HSE06 + transition-state theory with a kT/h prefactor predicts that regular In–O bond near the interface between amorphous In3GaZn2O8 and amorphous Al2O3 on top of it (3.3 Å into the amorphous In3GaZn2O8 from interface 2, total charge 0, reaction: among the atoms of In-O + HF, a step that breaks Zn-O and O-H and forms Zn-O, Zn-O and O-H) (remark: one path at one site in one model; a more direct path may be much lower; not checked against measurements) has an order of magnitude, log10(k/s⁻¹), of the forward rate with zero-point vibrational energy correction at 125 °C of 0.4, an order of magnitude, log10(k/s⁻¹), of the forward rate with zero-point vibrational energy correction at 400 °C of 5.7, a log10(k_rev/s⁻¹) with zero-point energy correction at 125 °C of -3.4 and a log10(k_rev/s⁻¹) with zero-point energy correction at 400 °C of 3.5.

r2SCAN+rVV10 + transition-state theory with a kT/h prefactor gives an O vacancy near the interface of amorphous HfO2 on amorphous InGaZnO4 (2.6 Å into the amorphous InGaZnO4 from interface 2, total charge 0, reaction: the O vacancy + H2 → 2 H on its cations) (remark: one path at one site in one model; not checked against measurements) an order of magnitude, log10(k/s⁻¹), of the forward rate with zero-point vibrational energy correction at 125 °C of 8.0, an order of magnitude, log10(k/s⁻¹), of the forward rate with zero-point vibrational energy correction at 400 °C of 10.2, a log10(k_rev/s⁻¹) with zero-point energy correction at 125 °C of 0.0 and a log10(k_rev/s⁻¹) with zero-point energy correction at 400 °C of 5.5.

r2SCAN + transition-state theory with a kT/h prefactor predicts that a regular O atom near the interface of amorphous Al2O3 on β-Ga2O3(-201) (5.0 Å into the amorphous Al2O3 from interface 1, total charge +1, reaction: O-H → H on another O, sought towards the channel's middle) (remark: one path at one site in one model; not checked against measurements) has an order of magnitude, log10(k/s⁻¹), of the forward rate with zero-point vibrational energy correction at 125 °C of 1.7 and an order of magnitude, log10(k/s⁻¹), of the forward rate with zero-point vibrational energy correction at 400 °C of 6.5.

LC-ωPBE + transition-state theory with a kT/h prefactor predicts that a Si dangling bond (backed by three Si, a centre of the Pb family) near the interface of HfO2 on SiO2 on Si(110) (0.7 Å into the Si from interface 1, the upper (110) face of Si against SiO2, total charge 0, reaction: Si• + H2 → Si-H + H) (remark: one path at one site in one model; an end point may not be fully relaxed; the same calculation in HSE06 missed its lab check) has an order of magnitude, log10(k/s⁻¹), of the forward rate with zero-point vibrational energy correction at 125 °C of 2.8 and an order of magnitude, log10(k/s⁻¹), of the forward rate with zero-point vibrational energy correction at 400 °C of 7.1.

HISS + transition-state theory with a kT/h prefactor predicts that a Si dangling bond (backed by three O) near the interface of SiO2 on Si0.75Ge0.25(001) strained to Si (3.6 Å into the amorphous SiO2 from interface 2, total charge +1, reaction: Si-H + H on an anion → bare Si + H2) (remark: one path at one site in one model; the same calculation in HSE06 missed its lab check) has an order of magnitude, log10(k/s⁻¹), of the forward rate with zero-point vibrational energy correction at 125 °C of 4.0, an order of magnitude, log10(k/s⁻¹), of the forward rate with zero-point vibrational energy correction at 400 °C of 7.9, a log10(k_rev/s⁻¹) with zero-point energy correction at 125 °C of 7.3 and a log10(k_rev/s⁻¹) with zero-point energy correction at 400 °C of 9.8.

r2SCAN+rVV10 + transition-state theory with a kT/h prefactor gives a Si dangling bond (backed by three Si, a model of the Pb1 centre) near the interface of SiO2 on a Si(001) substrate (0.6 Å into the Si from interface 2, total charge 0, reaction: Si• + H2 → Si-H + H) (remark: one path at one site in one model; the same calculation in HSE06 missed its lab check) an order of magnitude, log10(k/s⁻¹), of the forward rate with zero-point vibrational energy correction at 125 °C of 1.7 and an order of magnitude, log10(k/s⁻¹), of the forward rate with zero-point vibrational energy correction at 400 °C of 6.5.

r2SCAN+rVV10 + transition-state theory with a kT/h prefactor predicts that V_O near the a-SiO2/a-InGaZnO4 interface, model 2 (1.8 Å into the amorphous SiO2 from interface 1, total charge 0, reaction: Si-Si + HCl → Si-Cl + H-Si) (remark: one path at one site in one model; may include a change elsewhere in the stack; not checked against measurements) has an order of magnitude, log10(k/s⁻¹), of the forward rate with zero-point vibrational energy correction at 125 °C of 9.5, an order of magnitude, log10(k/s⁻¹), of the forward rate with zero-point vibrational energy correction at 400 °C of 11.1, a log10(k_rev/s⁻¹) with zero-point energy correction at 125 °C of -31.0 and a log10(k_rev/s⁻¹) with zero-point energy correction at 400 °C of -12.8.

HSE06 + transition-state theory with a kT/h prefactor gives a threefold-coordinated Si atom bonded to one Ge, one O and one Si near the interface of SiO2 with Si0.5Ge0.5(001) pseudomorphically strained to Si (0.7 Å into the Si0.5Ge0.5 from interface 2, total charge 0, reaction: Si• + H2 → Si-H + H) (remark: one path at one site in one model; the released atom ends up bonded, not free; this method missed its lab check) an order of magnitude, log10(k/s⁻¹), of the forward rate with zero-point vibrational energy correction at 125 °C of 8.8, an order of magnitude, log10(k/s⁻¹), of the forward rate with zero-point vibrational energy correction at 400 °C of 10.7, a log10(k_rev/s⁻¹) with zero-point energy correction at 125 °C of 7.1 and a log10(k_rev/s⁻¹) with zero-point energy correction at 400 °C of 9.7.

r2SCAN + transition-state theory with a kT/h prefactor predicts that a Si dangling bond (three C back bonds) near the interface of SiO2 with the polar faces of 4H-SiC (0.8 Å into the 4H-SiC from interface 1, the Si face, (0001), of 4H-SiC against SiO2, total charge 0, reaction: Si• + H2 → Si-H + H) (remark: one path at one site in one model; the released atom ends up bonded, not free; the same calculation in HSE06 missed its lab check) has an order of magnitude, log10(k/s⁻¹), of the forward rate with zero-point vibrational energy correction at 125 °C of 2.8, an order of magnitude, log10(k/s⁻¹), of the forward rate with zero-point vibrational energy correction at 400 °C of 7.2, a log10(k_rev/s⁻¹) with zero-point energy correction at 125 °C of -11.2 and a log10(k_rev/s⁻¹) with zero-point energy correction at 400 °C of -1.1.

RPBE + transition-state theory with a kT/h prefactor predicts that V_S near the h-BN/1L-MoS2 interface (1.5 Å into the monolayer MoS2 from interface 1, total charge 0, reaction: the S vacancy + H2 → 2 H on its cations) (remark: one path at one site in one model; may include a change elsewhere in the stack; not checked against measurements) has an order of magnitude, log10(k/s⁻¹), of the forward rate with zero-point vibrational energy correction at 125 °C of 8.8, an order of magnitude, log10(k/s⁻¹), of the forward rate with zero-point vibrational energy correction at 400 °C of 10.7, a log10(k_rev/s⁻¹) with zero-point energy correction at 125 °C of 1.8 and a log10(k_rev/s⁻¹) with zero-point energy correction at 400 °C of 6.6.

HISS + transition-state theory with a kT/h prefactor predicts that an N dangling bond (backed by two Si) near the interface of Si3N4 on Si(001) (1.6 Å into the amorphous Si3N4 from interface 1, total charge +1, reaction: among the atoms of N-H + H on an anion, a step that breaks Si-Si, N-H and N-H and forms Si-N, Si-H and N-H) (remark: one path at one site in one model; a more direct path may be much lower; more than one step, with one saddle converged; a lower spin state wasn't relaxed; not checked against measurements) has an order of magnitude, log10(k/s⁻¹), of the forward rate with zero-point vibrational energy correction at 125 °C of -37.1, an order of magnitude, log10(k/s⁻¹), of the forward rate with zero-point vibrational energy correction at 400 °C of -16.5, a log10(k_rev/s⁻¹) with zero-point energy correction at 125 °C of -45.8 and a log10(k_rev/s⁻¹) with zero-point energy correction at 400 °C of -21.6.

HSE06 + transition-state theory with a kT/h prefactor gives ordinary oxygen site in the vicinity of the interface of amorphous Al2O3 on amorphous InGa3Zn2O8 (1.9 Å into the amorphous Al2O3 from interface 1, total charge +1, reaction: O-H → H on another O, sought towards the channel's middle) (remark: one path at one site in one model; may include a change elsewhere in the stack; not checked against measurements) an order of magnitude, log10(k/s⁻¹), of the forward rate with zero-point vibrational energy correction at 125 °C of 1.5, an order of magnitude, log10(k/s⁻¹), of the forward rate with zero-point vibrational energy correction at 400 °C of 6.4, a log10(k_rev/s⁻¹) with zero-point energy correction at 125 °C of 6.1 and a log10(k_rev/s⁻¹) with zero-point energy correction at 400 °C of 9.1.